First-principles data

Be-doped rutile TiO2 with 1 Be replacing Ti and 2 interstitial H per 16 formula units (energetically most favorable arrangement found, stress-free (P1), referred to the ideal rutile cell with a ≤ b) was studied in GGA-PBEsol (remark: not checked against measurements; the rutile cell is partly reconstructed; the rutile cell can't hold a distortion that may lower it), where its lattice constant a equals 4.596 Å, its lattice constant b equals 4.651 Å, its lattice constant c equals 2.931 Å, its volume per formula unit equals 31.33 Å³ and its largest deviation of a cell angle from 90° equals 0.2 degrees. Within r2SCAN+rVV10, Sr-doped wurtzite ZnO with Sr on 8.33% of cation sites (fully relaxed, single Zn44Sr4O48 SQS, single domain) is found to have a clamped-ion piezoelectric constant e33 of -0.64 C/m², an internal-strain part of the piezoelectric constant e33 of 2.01 C/m² and a clamped-ion elastic constant C33 of 286 GPa. Zr2CuSi4 (space group Cmcm) (r2SCAN structure, axes c < a < b) was studied in r2SCAN + SOC, where its product ρλ of resistivity and mean free path (constant mean free path, along a) equals 17.2 ×10⁻¹⁶ Ω m², its product ρλ of resistivity and mean free path (constant mean free path, along b) equals 51.7 ×10⁻¹⁶ Ω m², its product ρλ of resistivity and mean free path (constant mean free path, along c) equals 20.7 ×10⁻¹⁶ Ω m² and its product ρλ of resistivity and mean free path (constant mean free path, from the conductivity's mean over directions) equals 23.8 ×10⁻¹⁶ Ω m². Within r²SCAN, a Ga atom (neighbours O at 1.80, 1.86 and 1.98 Å; H at 1.55 Å; nearest metal Zn at 2.77 Å; 1.55 Å from the defect) at an O vacancy holding one H (charge -1; as H on metal; the missing O was bonded to 2 Ga and 1 Zn; nearest metals Ga at 1.6 Å, Zn at 1.6 Å, Ga at 1.9 Å, Zn at 3.6 Å and Ga at 3.8 Å) in amorphous InGaZnO4 (remark: not checked against measurements; a learned potential made the glass; metals trap two of the electrons, and in HSE06 such forms are almost never as stable as charge +1; includes a lasting rearrangement of the glass; without the cell's charged background, about 0.2 eV higher per unit of positive charge; with the core hole its sign may differ) is found to have an initial-state Ga 1s binding-energy shift (relative to its element's mean in the defect-free film) of -0.03 eV and an initial-state Ga 1s binding-energy shift (relative to the same atom without the defect) of 0.05 eV. Within HISS, a Ga dangling bond (backed by three N) with added Cl near the interface of Al2O3 on Al0.25Ga0.75N(0001) (0.8 Å into the Al0.25Ga0.75N from interface 1, the Ga face, (0001), of Al0.25Ga0.75N against Al2O3) (remark: one site in one model; a metastable level in HSE06; a lower structure may be missing; the passivant also bonds to other atoms; the same calculation in HSE06 missed its lab check) is found to have a transition level above valence band of Al0.25Ga0.75N (+2/+1) of 0.58 eV. The F–N complex (F_i–N_O) in low quartz (SiO2) (charge -1, C1 symmetry, local vibrational mode: the only one, an asymmetric Si-N-Si stretch, in a phonon gap) was studied in HSE06 at r2SCAN's lattice (remark: its lab check passed, but had no case like this), where its harmonic wavenumber equals 1034 cm-1. Within HSE, a Si vacancy defect (Vac_Si) in beta-Si3N4 (charge -3, spin 1/2, about Cs symmetry, nucleus: Si with 4 N at 1.66 to 1.76 Å, 3.7 Å from the atom with the most spin, mean of 2 alike) (remark: the isotropic part lacks core polarization) is found to have a principal ²⁹Si hyperfine value (smallest in size) of -0.18 MHz, a principal ²⁹Si hyperfine value (middle in size) of 3.00 MHz and a principal ²⁹Si hyperfine value (largest in size) of 3.63 MHz. amorphous indium gallium zinc oxide with an atomic ratio of In:Ga:Zn = 2:2:1 (quenched structure 8, no defects) was studied in r2SCAN ΔSCF (remark: such values missed their lab check; a learned potential made the glass), where its change in the mean binding-energy difference O 1s less In 3d (relative to crystalline In2O3) equals 0.13 eV, its change in the mean binding-energy difference O 1s less Ga 2p (relative to crystalline β-Ga2O3) equals -0.31 eV and its change in the mean binding-energy difference O 1s less Zn 2p (relative to crystalline ZnO) equals -0.22 eV. the gas-phase dissociative ionization e⁻ + V(O)H2 → V(O)H + H⁺ + 2 e⁻ was studied in r2SCAN-D4//ωB97X-D3(BJ) (remark: not checked against measurements), where its thermochemical threshold energy at 0 K equals 16.19 eV. Within r2SCAN + SOC + Boltzmann transport with a constant mean free path, SrCd2Ga2 (space group #139) (crystal structure from r2SCAN) (remark: the same calculation in r2SCAN missed its lab check) is found to have an apparent carrier density from the size of the mean Hall coefficient at 295 K of 3.38 ×10²² cm⁻³ and a Hall mobility at 295 K per nm of mean free path of 1.24 cm²/(V s). oxygen interstitial near the heterointerface of an amorphous Al2O3 film on amorphous InGaZn4O7 (7.0 Å into the amorphous InGaZn4O7 from interface 2, bonded to 1 In + 3 Zn at charge +2, bonded to 1 Ga + 2 In + 1 Zn at charge -2) was studied in HSE (remark: one site in one model; a metastable level; the glass itself may hold the carrier; the defect moves or rebonds away from this site; not converged with the cell's size; this method missed its lab check), where its transition level above valence band of amorphous InGaZn4O7 (-1/-2) equals 0.91 eV, its transition level below conduction band of amorphous InGaZn4O7 (-1/-2) equals 1.56 eV, its transition level above valence band of amorphous Al2O3 (-1/-2) equals 1.21 eV and its transition level below conduction band of amorphous Al2O3 (-1/-2) equals 4.23 eV. the reaction CHCHC(O)CHCHC* → CCHCHC(O)CHC* + H* on Mo(110) was studied in harmonic transition-state theory on rev-vdW-DF2 (remark: this method missed its lab check on barriers), where its log10 of the forward rate constant in s⁻¹ (200 °C) equals 6.7, its log10 of the forward rate constant in s⁻¹ (300 °C) equals 7.9, its log10 of the forward rate constant in s⁻¹ (400 °C) equals 8.7 and its log10 of the backward rate constant in s⁻¹ (300 °C, per site at unit coverages) equals 5.2. L12 Al3Li(111) with 16.2 O atoms per nm², deposited at random and annealed (2-sample average, 111 Å² lateral cell) was studied in r²SCAN, where its mean Al-O bond length between added atoms and the substrate equals 1.79 Å and its mean Li-O bond length between added atoms and the substrate equals 1.92 Å. MoCl5 adsorbed on a full inhibitor layer of diethyl disulfide (bound by Et2S2 → 2 C2H5S*; 2.7 per nm²) on clean tungsten (110) surface (slab cell with a surface area of 1.48 nm²) was studied in r2SCAN+rVV10 (remark: the inhibitors move aside, over an unknown barrier), where its shortest distance from the molecule's Mo to the surface's W equals 2.68 Å, its shortest distance from the molecule's Cl to the surface's W equals 2.46 Å, its height of the precursor's Mo above the undisturbed layer's top heavy atom equals -2.5 Å and its net Bader charge of the adsorbed molecule equals -1.90 e. Within r²SCAN, Lu-doped wurtzite AlN with Lu on 16.7% of cation sites (σ = 0, single SQS configuration, Al40Lu8N48) (remark: the same calculation in r2SCAN+rVV10 missed its lab check) is found to have an optical permittivity perpendicular to c of 4.61 and an optical permittivity along c of 4.79. gaseous Cr(acac)3 (acac: acetylacetonato) was studied in ωB97M-V//PBE0-D3(BJ), where its ground-state spin multiplicity equals 4. Within ωB97M-V//ωB97X-D3(BJ), the gas-phase dissociative electron attachment e⁻ + ZrOCl → ZrCl + O⁻ (remark: not checked against measurements; unsure, as CCSD(T) disagrees; a ground state's spin is unsure) is found to have a thermochemical threshold energy at 0 K of 6.31 eV. gaseous HfH(NMe2) (name: (dimethylamido)hydridohafnium) was studied in B2GP-PLYP-D3(BJ)//ωB97X-D3(BJ) (remark: not checked against measurements; spin-contaminated), where its anion vertical detachment energy equals 0.18 eV. H substituting for O at the 180° domain wall on (010) in ferroelectric orthorhombic (Pca2_1) Hf0.5Zr0.5O2 (tetragonal mode preserved across the wall, polar layers in registry, layered cation order along c, q = +1, defect at (0.25, 0.75, 0.25) in the nonpolar parent cell, 3-fold coordinated O site, one defect per 53 Å² of wall, wall motion with O remaining in its cation tetrahedron) was studied in r2SCAN on r2SCAN+rVV10 geometries (remark: not checked against measurements; uncorrected for its images' field, which can attract the wall), where its barrier for the wall to step through the defect (easier direction) equals 0.057 eV, its barrier for the wall to step through the defect (harder direction) equals 0.091 eV, its highest overall climb for the wall to pass the defect (easier direction) equals 0.213 eV and its highest overall climb for the wall to pass the defect (harder direction) equals 0.230 eV. Within PBEsol ΔSCF on r2SCAN+rVV10 geometries, a Cl atom (in CH3Cl2Si; bonded to Si, and to Ru of the surface; one of 2 alike) of reacted SiMeCl3 (split into CH3Cl2Si (on Ru) and Cl (on Ru)) on bare Ru(0001) (coverage 0.99 per nm²) (remark: not checked against measurements; other products may be lower) is found to have a core-level Cl 2p3/2 binding-energy shift (relative to Cl bonded to Si in gaseous SiMeCl3, after adding the adsorbate-free surface's work function) of -1.98 eV. Within ωB97M-V//ωB97X-D3(BJ), the gas-phase dissociation GeMe2F2⁺ → GeMe2F + F⁺ (remark: not checked against measurements) is found to have a dissociation energy at 0 K of 12.60 eV. Within r2SCAN + T-matrix and Boltzmann transport, Bi on the As site (Bi_As) in GaAs (charge-neutral) (remark: this method missed its lab check) is found to have a threshold defect concentration (lowering the lattice thermal conductivity at 300 K by 10%) of 6.3e+18 cm⁻³ and a threshold defect concentration (lowering the lattice thermal conductivity at 300 K by 50%) of 1.5e+20 cm⁻³. the NH3 + O → NH2 + OH reaction with all species adsorbed on Co(0001) was studied in harmonic transition-state theory on RPBE//rev-vdW-DF2, where its log10 of the backward rate constant in s⁻¹ (300 °C, per site at unit coverages) equals 8.3. A native Si interstitial (Si_i) in Ni3Si (space group #221) (one host Ni atom pushed out of its lattice position) was studied in PBEsol + dilute-defect thermodynamics (remark: not checked against measurements; may not be converged with the cell's size), where its effective formation energy at low temperature (stoichiometric crystal) equals 4.52 eV. The reaction Ge2H6(g) + H* → GeH3* + GeH4(g) (exchange with a surface group; the molecule's Ge atom gives one of its own H atoms to the leaving group, and takes the surface's) at a surface Ge atom next to Ge on H-covered Si(001)-2×1 (2.36 nm² cell) was studied in transition-state theory on rev-vdW-DF2//r2SCAN+rVV10 (remark: not checked against measurements), where its log10 of the rate of crossing the barrier in s⁻¹ (from the gas at 1 Torr, per free site, 400 °C) equals -5.3, its log10 of the rate of crossing the barrier in s⁻¹ (from the gas at 1 Torr, per free site, 600 °C) equals -3.3, its log10 of the rate of crossing the barrier in s⁻¹ (from the gas at 1 Torr, per free site, 800 °C) equals -2.0, its log10 of the rate of crossing the barrier in s⁻¹ (from the gas at 1 Torr, per free site, 1000 °C) equals -1.0, its log10 of the rate constant of crossing the barrier in s⁻¹ (from the adsorbed state, 400 °C) equals 3.4 and its log10 of the rate constant of crossing the barrier in s⁻¹ (from the adsorbed state, 600 °C) equals 5.8. Within HSE06 on r2SCAN geometries, an O atom (bonded to 2 In and 2 Zn; 2.50 Å from the defect) at interstitial H (charge -1; as H on metal; nearest metals Zn at 1.8 Å, In at 1.9 Å, Zn at 2.9 Å, Ga at 3.0 Å and Zn at 3.2 Å) in amorphous In-Ga-Zn oxide (In:Ga:Zn = 1:1:2) (remark: such values missed their lab check; a learned potential made the glass; usually not the lowest form at this charge) is found to have a quadrupole coupling C_Q of ¹⁷O of 3.09 MHz. substitutional defect Cu_W in an unsupported 2H-WSe2 sheet one monolayer thick was studied in HSE (remark: such values missed their lab check), where its transition level above valence band (-1/-2) equals 2.20 eV, its transition level below conduction band (-1/-2) equals -0.13 eV and its transition level relative to the vacuum level (-1/-2) equals -3.27 eV. Within rev-vdW-DF2, Al(CH3)Br(ads) → AlBr(ads) + CH3(ads) on mixed-terminated (Al/Sc) Al3Sc(111) is found to have a Al-C distance in the transition state (breaking bond) of 2.63 Å, a magnitude of the transition state's imaginary frequency (rigid slab) of 110 cm-1, a net Bader charge on the adsorbate in the transition state of -1.03 e and a zero-point correction to the forward barrier of -0.03 eV. the reaction CCHCHCCCHCC* → CCHCHCCCHC* + C* on Ir(211) was studied in optB88-vdW//rev-vdW-DF2 (remark: the same calculation in rev-vdW-DF2 missed its lab check), where its activation barrier from the adsorbed reactant equals 1.35 eV. the gas-phase dissociative ionization e⁻ + RuH2(PF3)3 → RuH2(PF3)2⁺ (rearranged) + PF3 + 2 e⁻ was studied in r2SCAN-D4//ωB97X-D3(BJ) (remark: not checked against measurements), where its thermochemical threshold energy at 0 K equals 10.21 eV. Within HSE06 on r2SCAN geometries, an O atom (bonded to 1 In and 2 Ga; 2.70 Å from the defect) at an O vacancy holding one H (charge -1; as H on metal; the missing O was bonded to 3 In and 1 Ga; nearest metals Ga at 2.3 Å, In at 2.3 Å, In at 2.4 Å, In at 2.5 Å and Zn at 3.1 Å) in amorphous indium gallium zinc oxide with an atomic ratio of In:Ga:Zn = 1:2:1 (remark: such values missed their lab check; a learned potential made the glass; it may ionize in a larger cell; metals trap two of the electrons, and in HSE06 such forms are almost never as stable as charge +1; includes a lasting rearrangement of the glass) is found to have a quadrupole coupling C_Q of ¹⁷O of 5.89 MHz. Within ωB97X-D3(BJ), gaseous CoH(CO)2 (name: dicarbonylhydridocobalt) is found to have a highest Hirshfeld spin population on one carbonyl ligand of 0.01.